Simulation summary

Crystal, Case, Functional, Remark, O K-edge NEXAFS onset shift referenced to the same atom without the defect [eV], O K-edge NEXAFS centroid shift referenced to the same atom without the defect [eV]
a-InGaZnO4 model prepared by cooling at 3 K/ps, "O atom (neighbours Ga at 1.85 Å (which has 5 O), Zn at 2.15 Å (4 O), In at 2.23 Å (6 O), In at 2.25 Å (5 O); 2.44 Å from the defect) at an O vacancy (charge +2; the missing O was bonded to 2 In and 1 Ga; nearest metals Ga at 2.3 Å, In at 2.5 Å, Zn at 2.6 Å, In at 2.9 Å and Zn at 3.2 Å)", r2SCAN with half a core hole, such values missed their lab check; a learned potential made the glass; includes a lasting rearrangement of the glass, 0.42, 0.02
amorphous Ga-Zn oxide (Ga:Zn = 1:1), "O atom (neighbours Ga at 1.85 Å (which has 4 O), Zn at 1.93 Å (4 O), Zn at 2.09 Å (3 O), Zn at 2.13 Å (3 O); 3.22 Å from the defect) at an O vacancy (charge 0; the missing O was bonded to 1 Ga and 3 Zn; nearest metals Zn at 1.5 Å, Zn at 1.6 Å, Zn at 1.9 Å, Ga at 1.9 Å and Zn at 3.7 Å)", r2SCAN with a full core hole, such values missed their lab check; a learned potential made the glass, 0.04, 0.34
a-InGaO (In:Ga = 2:1), "O atom (neighbours Ga at 1.93 Å (which has 5 O), In at 2.13 Å (5 O), In at 2.14 Å (5 O); 2.8 Å from the defect) at an O vacancy (charge 0; the missing O was bonded to 2 In and 1 Ga; nearest metals Ga at 1.7 Å, In at 1.9 Å, In at 2.4 Å, In at 3.0 Å and Ga at 3.1 Å)", r2SCAN with a full core hole, such values missed their lab check; a learned potential made the glass, -0.27, 0.07
a-InZnO (In:Zn = 1:2), "O atom (neighbours Zn at 1.99 Å (which has 4 O), Zn at 2.01 Å (4 O), Zn at 2.05 Å (4 O), In at 2.17 Å (5 O); 2.59 Å from the defect) at an O vacancy (charge +2; the missing O was bonded to 1 In and 3 Zn; nearest metals Zn at 1.9 Å, Zn at 2.3 Å, In at 2.3 Å, Zn at 2.6 Å and Zn at 2.9 Å)", r2SCAN with a full core hole, such values missed their lab check; a learned potential made the glass, 0.04, -0.30
a-InZnO (In:Zn = 5:1), "O atom (neighbours In at 1.99 Å (which has 4 O), In at 2.15 Å (5 O), In at 2.21 Å (5 O); 1.94 Å from the defect) at an O vacancy (charge +2; the missing O was bonded to 3 In; nearest metals In at 1.9 Å, In at 2.0 Å, In at 2.2 Å, In at 3.7 Å and In at 3.9 Å)", LAK with a full core hole on r2SCAN geometries, such values missed their lab check; a learned potential made the glass, -1.09, -0.31
a-InGaO (In:Ga = 1:2), "O atom (neighbours Ga at 1.90 Å (which has 4 O), Ga at 2.02 Å (5 O), In at 2.04 Å (4 O); 3.97 Å from the defect) at an O vacancy (charge +2; the missing O was bonded to 3 Ga; nearest metals Ga at 2.1 Å, Ga at 2.4 Å, Ga at 2.5 Å, In at 3.2 Å and Ga at 3.3 Å)", r2SCAN with half a core hole, such values missed their lab check; a learned potential made the glass, -0.37, -0.19
a-GaZnO (Ga:Zn = 1:2), "O atom (neighbours Zn at 1.88 Å (which has 4 O), Zn at 1.89 Å (3 O), Zn at 1.91 Å (4 O); 3.21 Å from the defect) at an O vacancy (charge 0; the missing O was bonded to 1 Ga and 3 Zn; nearest metals Zn at 1.6 Å, Zn at 1.7 Å, Ga at 1.8 Å, Zn at 2.3 Å and Zn at 3.5 Å)", r2SCAN with half a core hole, such values missed their lab check; a learned potential made the glass, -0.21, 0.12
amorphous In-Ga-Zn oxide (In:Ga:Zn = 2:1:3), "O atom (neighbours Zn at 1.91 Å (which has 4 O), Ga at 1.91 Å (4 O), Zn at 1.96 Å (4 O), In at 2.26 Å (6 O); 2.78 Å from the defect) at an O vacancy (charge 0; the missing O was bonded to 2 In and 1 Zn; nearest metals In at 2.0 Å, Zn at 2.3 Å, In at 2.6 Å, Zn at 2.6 Å and In at 3.0 Å)", LAK with a full core hole on r2SCAN geometries, such values missed their lab check; a learned potential made the glass; it may ionize in a larger cell, -0.34, -0.11